Calculated properties

Formula & Space group & Functional & Result \\
\hline
quadruple perovskite PbHg3Ti4O12 & Im-3 & DD-RSH-CAM with spin-orbit coupling & calculated difference between the lowest direct and fundamental band gaps (E_dir − E_g) in DD-RSH-CAM 0.00 eV \\
MgSiAs2 & Pna21 & r2SCANh & V/N 23.4 Å³/atom \\